DFT results

## (-111) surface of HfF4, reaction Hf(OCH3)2* + 2 F* → Hf vacancy + HfF2(OCH3)2(g) at a top Hf atom (originally bonded to 6 F), A = 1.78 nm² per surface cell
rev-vdW-DF2//r2SCAN+rVV10 results
remark: not checked against measurements; a state may be metastable
etch product desorption energy: 2.84 eV